Task: estimate the HSE06 on r2SCAN geometries result for an O atom (bonded to 2 In, 1 Ga and 1 Zn; 3.46 Å from the defect) at an O vacancy (charge 0; the missing O was bonded to 1 Ga and 3 Zn; nearest metals Zn at 1.7 Å, Zn at 1.8 Å, Ga at 1.8 Å, Zn at 2.6 Å and In at 3.4 Å) in a-InGaZnO4 (remark: such values missed their lab check; a learned potential made the glass).
Answer: NQCC C_Q for ¹⁷O 3.22 MHz

Q: What does rev-vdW-DF2 give for the reaction SiF2CH3* → CH3* + SiF2* on Ru/Si-terminated CsCl-type RuSi(110) (remark: not checked against measurements)?
A: The energy of reaction with all species adsorbed separately is 0.53 eV.

Task: estimate the HSE06 at r2SCAN's lattice result for the complex formed by interstitial F and interstitial H in bixbyite In2O3 (space group Ia-3, No. 206) (charge state 0, C1 symmetry).
Answer: H-O bond distance at the defect site 0.975 Å, H...O separation between the hydrogen of the defect and the closest acceptor it points towards 1.913 Å and average F–In bond length over 2 bonds to the defect F 2.144 Å

Task: estimate the r2SCAN ΔSCF on r2SCAN+rVV10 geometries result for a C atom (bonded to 3 H and Si; C-Si 1.86 Å; one of 2 alike) of intact adsorbed SiHMe3 on clean Ru(0001) (θ = 0.99 nm⁻²) (remark: its lab check passed, but had no case like this; at best metastable, as a reacted form is lower).
Answer: binding energy E_b of the carbon 1s level with respect to the Fermi energy after calibration to one experimental line 283.94 eV

Q: What does HSE06 on r2SCAN+rVV10 geometries give for a free-standing (001) film of 8 cation layers cut from polar orthorhombic (Pca21) HfO2 (polar axis c, with 2 H2O taken up on each face per 26 Å² cell, faces named by its polarization as cut) (remark: not checked against measurements; the film left that phase as it relaxed, and what it became depends on the search; sensitive to the arrangement of H)?
A: The electron potential energy in vacuum outside the positive polar surface minus that outside the negative one is -0.46 eV.

Q: What does optB88-vdW//rev-vdW-DF2 give for CH3CH(CH3)CH3_ads → CH3CH(CH2)CH3_ads + H_ads on aluminum-terminated RuAl(100) (remark: the same calculation in rev-vdW-DF2 missed its lab check)?
A: The activation energy from the adsorbed reactant is 1.54 eV and the apparent activation barrier, referenced to the gas-phase reactant is 1.09 eV.

Task: estimate the RPBE on r2SCAN+rVV10 geometries result for Sc single atom on defective free-standing 1H-MoSe2 monolayer with one missing Mo atom (remark: the same calculation in r2SCAN+rVV10 missed its lab check).
Answer: E_ads at the most favorable site, referenced to the isolated atom, positive for binding 9.17 eV and energy of the lowest-energy site referenced to the adatom on the pristine sheet -7.87 eV

Task: estimate the r2SCAN-D4//ωB97X-D3(BJ) result for the gas-phase dissociative electron attachment e⁻ + InMe2(NEtMe) → InMe2⁻ + NEtMe (remark: not checked against measurements).
Answer: 0 K thermochemical threshold energy 1.23 eV